Simulation summary

Sm3Si6N11 (P4bm) was studied in an optimally tuned hybrid (remark: 4f levels left out), where its calculated electronic band gap equals 4.72 eV.
Within Meep, on r2SCAN, W3MoAl4B4 (Pmm2) is found to have a transmittance of the wire-grid polariser at a wavelength of 365 nm of 58 %.
Within DFT (r2SCAN), the (210) face of Mn4FeAs4 (I4/m) is found to have a WF of 4.56 eV.
Within DFT (r2SCAN), the (10-1) face of Ga3BN4 (Cm) is found to have a specific surface energy of 1.63 J/m².
TiGeO3 (R3m) was studied in r2SCAN+rVV10, where its density equals 4.63 g cm⁻³, its decomposition energy (negative if stable) equals 159 meV/atom and its cohesive energy Ec equals 5.94 eV atom⁻¹.
Within r2SCAN+rVV10, LiCu4B10C10N10I5 (Pm) is found to have a formation energy of -0.78 eV atom⁻¹.
Within DFT (r2SCAN), ordered W0.5Mo0.5C (P-6m2) is found to have a net spin moment of 0.00 Bohr magnetons per atom.
The (210) face of Na3BiSe3 (P213) was studied in r2SCAN+rVV10, where its specific surface energy equals 0.47 J/m².
Within r2SCAN+rVV10, WMoSe2S2 (Pm) is found to have a formation energy of -0.81 eV atom⁻¹.
Mg4InAsSe4 (R3m) was studied in DFT (r2SCAN), where its B0 equals 51 GPa.
Within DFT (r2SCAN), Na4MgHgF8 (F-43m) is found to have a net spin moment of 0.00 Bohr magnetons per atom.
Within DFT (PBEsol), BiAuTe2 (R3m) is found to have a shear modulus G of 10 GPa and a Young's modulus E of 27 GPa.
Within r2SCAN+U, the (101) surface of Pt2TiO4 (I41/amd) is found to have a specific surface energy of 0.99 J/m².
Ti4SiC3 MAX phase was studied in isotropic Eliashberg theory in r2SCAN, where its isotropic Eliashberg Tc (r2SCAN) equals 1.8 K.
Within r2SCAN+rVV10, Zr3Ag (Fm-3m) is found to have a density of 7.57 g cm⁻³, a cohesive energy Ec of 5.13 eV atom⁻¹ and a D(EF) of 0.907 per eV per atom.
Within DFT (r2SCAN), Sc4SbTeBr4 (P2/m) is found to have a difference in reflectivity between polarization directions at a wavelength of 555 nm of 10 points.
Within DFT (r2SCAN), gadolinium digermanate (P1) is found to have a formation energy of -2.77 eV atom⁻¹.
Na2AuSb (Cmcm) was studied in r2SCAN+rVV10, where its shear modulus G equals 16 GPa and its Young's modulus E equals 41 GPa.
Within Boltzmann equation in PET-MAD, on a structure that the potential relaxed and DFT didn't, CuPd3O4 (Pnnm) (temperature: 300) is found to have a mean phonon thermal conductivity κph at 300 K from the Peierls-Boltzmann equation with a learned interatomic potential of 35.72 W/mK, a κph at 300 K along the most thermally conductive direction, from the BTE using a machine learning potential (MLP) of 39.41 W/mK, a phonon thermal conductivity κph in the direction where it is lowest, from the Boltzmann equation with an ML potential at 300 K of 32.59 W/mK, a ratio of largest to smallest principal lattice thermal conductivity at 300 K from the phonon Boltzmann equation with a machine-learnt potential of 1.21, a direction-averaged LTC in the isotopically pure limit at 300 K (MLP-based phonon BTE) of 37.94 W/mK and an average phonon broadening relative to mode frequency at 300 K from the BTE with a machine-learning force field of 0.64 %.
Within HSE06+D3, Li2Zn2S3 (R-3m) is found to have a calculated electronic band gap of 2.66 eV.
Within DFT (r2SCAN), NaLiB2C2 (P-6m2) is found to have a formation energy of -0.28 eV atom⁻¹.
Within linear response in r2SCAN, Ni3ZnN (Cmcm) is found to have a total EPC strength of 0.24.
Within DFT (r2SCAN), SrZnSnBi (I4/mmm) is found to have a volume of 29.3 A^3/atom.
La2RhIrO6 (C2/m) (temperature: 300) was studied in DFT (r2SCAN), where its phonon thermal conductivity along the c axis at 300 K from r2SCAN Boltzmann transport calculations equals 15.45 W/mK.
Ti3V2O11 (C2/c) was studied in r2SCAN+U, where its density equals 4.23 g cm⁻³ and its decomposition energy (negative if stable) equals 53 meV/atom.
Ta4CN4 (I4/m) was studied in DFT (r2SCAN), where its B0 equals 286 GPa.
Within PBE0, of the electrons alone, at long wavelengths, calcite lutetium orthoborate (R-3c) is found to have a n_max − n_min of 0.076 and a real part of the refractive index of 1.763.
KPdF5 (P212121) (wavelength: 193) was studied in HSE06 with independent particles, where its HSE06 absorption coefficient at 193 nm equals 57.16 per μm, its HSE06 high-frequency dielectric constant in the independent-particle approximation equals 2.86 and its HSE06 Abbe number equals 22.4.
Mo2SiSe4S2 (P-3m1) was studied in HSE06+D3, where its volume equals 18.2 A^3/atom.
Mg2CdZnSb8 (C222) (temperature: 300) was studied in Boltzmann equation in PET-MAD, on a structure that the potential relaxed and DFT didn't, where its mean phonon thermal conductivity κph at 300 K from the Peierls-Boltzmann equation with a learned interatomic potential equals 1.83 W/mK, its κph at 300 K along the most thermally conductive direction, from the BTE using a machine learning potential (MLP) equals 2.09 W/mK, its phonon thermal conductivity κph in the direction where it is lowest, from the Boltzmann equation with an ML potential at 300 K equals 1.42 W/mK, its ratio of largest to smallest principal lattice thermal conductivity at 300 K from the phonon Boltzmann equation with a machine-learnt potential equals 1.47, its direction-averaged LTC in the isotopically pure limit at 300 K (MLP-based phonon BTE) equals 1.85 W/mK and its average phonon broadening relative to mode frequency at 300 K from the BTE with a machine-learning force field equals 1.54 %.
Within hybrid DFT (HSE06), KNbS2 (P-6m2) is found to have a calculated min. direct gap of 1.64 eV.
Within rev-vdW-DF2, CuAs2Te2 (R-3m) is found to have a density of 6.48 g cm⁻³ and a D(EF) of 0.67 per eV per atom.